SnGaRh₆Ca₂Ge₂ in P-6m2, #187
functional: DFT-PBEsol
calculated band gap Eg: 0.0 eV

CdMgSeTe in R3m, #160, on the lattice of MgZnSeTe
functional: DFT-HSE06
calculated band gap Eg: 2.0 eV